We ran r²SCAN+rVV10 on ordered Ga0.5Al0.5N (Pmn2_1) and found that its formation energy is -1.2 eV/atom.

We ran DFT (r2SCAN) on the strontium indate (130) surface (Cmcm) and found that its ionization energy is 5.0 eV.

We ran r²SCAN+rVV10 on Chevrel-phase Mo3S4 and found that its net magnetic moment is 0.0 μB/atom.

We ran DFT (r2SCAN) on niobium diselenide (P6_3/mmc) and found that its width of the hyperbolic range of photon energy is 0.00 eV, its chroma C* is 10, its lightness L* is 66, its redness a* is -3, its yellowness b* is -10 and its least plasma energy over polarisations is 2.61 eV.

We ran DFT (r2SCAN) on CsHgSbTe3 (Cc) and found that its formation energy is -0.5 eV/atom.

We ran DFT (r2SCAN) on the Zr5Ge3 (10-10) surface (P6_3/mcm) and found that its surface energy is 2.0 J/m2.

We ran r²SCAN+rVV10 on Sc4Sb3Te (Cmmm) and found that its formation energy is -1.2 eV/atom.

When CdBe3Se4 (Pmn2_1) is calculated with r²SCAN+rVV10, the net magnetic moment is 0.0 μB/atom.

When BaMg2Zn4 (I4/mmm) is calculated with DFT (r2SCAN), the formation energy is -0.2 eV/atom.

When Ag3NSeO3 (R3c) is calculated with phonons at Γ and the response to a field (r²SCAN), the static permittivity, as AMSET was given it is 8.9 and the polar phonon's effective energy is 25 meV.

When MgZnSiO4 (Pnma) (temperature: 300) is calculated with DFT (r2SCAN), the lattice thermal conductivity in its best direction at 300 K by the Boltzmann equation in r2SCAN is 5.44 W/(m K), the mean lattice thermal conductivity with one isotope of each element at 300 K by the Boltzmann equation in r2SCAN is 4.35 W/(m K), the share of the heat-carrying phonons' scattering that is by four-phonon collisions at 300 K by the Boltzmann equation in r2SCAN is 11.0 %, the free path beyond which half of the heat is carried at 300 K by the Boltzmann equation in r2SCAN is 25.0 nm, the lattice thermal conductivity along a at 300 K by the Boltzmann equation in r2SCAN is 2.71 W/(m K) and the lattice thermal conductivity along b at 300 K by the Boltzmann equation in r2SCAN is 4.60 W/(m K).

We ran DFT (r2SCAN) on Pd3Te4 (Fd-3m) and found that its net magnetic moment is 0.0 μB/atom.

When NaCaHgAlS4 (Pc) is calculated with DFT (PBEsol), the volume is 22 Å³/atom.

We ran DFT (r2SCAN) on ZnSi8P (P-3m1) and found that its volume is 20 Å³/atom.

We ran DFT (r2SCAN) on Sc2PSe (P4/mmm) and found that its formation energy is -1.8 eV/atom.

When RbK2InAs2 (Ibam) (temperature: 300) is calculated with r²SCAN+rVV10, the lattice thermal conductivity in its best direction at 300 K by the Boltzmann equation in r2SCAN is 0.70 W/(m K), the mean lattice thermal conductivity with one isotope of each element at 300 K by the Boltzmann equation in r2SCAN is 0.66 W/(m K), the share of the heat-carrying phonons' scattering that is by four-phonon collisions at 300 K by the Boltzmann equation in r2SCAN is 17.0 %, the free path beyond which half of the heat is carried at 300 K by the Boltzmann equation in r2SCAN is 6.3 nm, the lattice thermal conductivity along a at 300 K by the Boltzmann equation in r2SCAN is 0.69 W/(m K) and the lattice thermal conductivity along b at 300 K by the Boltzmann equation in r2SCAN is 0.60 W/(m K).

We ran DFT (r2SCAN) on MgAl3 (R-3m) and found that its formation energy is 0.0 eV/atom.

We ran hybrid DFT (HSE06) on NaLiBeF4 (Pnma) and found that its calculated band gap is 10.0 eV.

When NiMnC2O6 (R-3) (temperature: 300) is calculated with Boltzmann equation in PET-OMat, on a structure that the potential relaxed and DFT didn't, the share of the lattice thermal conductivity that is tunnelling between modes at 300 K by the Boltzmann equation in a learned potential is 3.93 %, the share of the heat-carrying phonons' scattering that is by four-phonon collisions at 300 K by the Boltzmann equation in a learned potential is 7.5 %, the free path beyond which half of the heat is carried at 300 K by the Boltzmann equation in a learned potential is 16.0 nm, the lattice thermal conductivity along a at 300 K by the Boltzmann equation in a learned potential is 7.19 W/(m K), the lattice thermal conductivity along b at 300 K by the Boltzmann equation in a learned potential is 7.19 W/(m K) and the lattice thermal conductivity along c at 300 K by the Boltzmann equation in a learned potential is 7.02 W/(m K).

We ran DFT (r2SCAN) on the Ta8MoGa2Sn (210) surface (P4_2/mmc) and found that its surface energy is 2.3 J/m2.

When NiGeS (P2_13) (temperature: 600, bands: hse06, carriers: holes, doping: 19) is calculated with AMSET without the carriers' screening of phonons (r²SCAN's bands fitted to HSE06's, with spin-orbit coupling), the Seebeck coefficient with 10¹⁹ holes per cm³ at 600 K by AMSET is 246 μV/K, the peak power factor with holes at 600 K by AMSET is 174.5 μW/(cm K²), the peak power factor with holes at 600 K by AMSET along the best axis is 174.5 μW/(cm K²), the ratio of the best axis's peak power factor with holes at 600 K by AMSET to the worst axis's at that doping is 1.0 and the peak figure of merit with holes at 600 K for an assumed lattice is 2.06.

When Ba2ZnF6 (I4/mmm) is calculated with DFT (r2SCAN), the net magnetic moment is 0.0 μB/atom.

When Ca2MgPd6 (Fm-3m) is calculated with DFT (r2SCAN), the formation energy is -0.5 eV/atom.

When ScIn(BO3)2 (R-3) is calculated with DFT (r2SCAN), the shear modulus is 82 GPa and the Young's modulus is 214 GPa.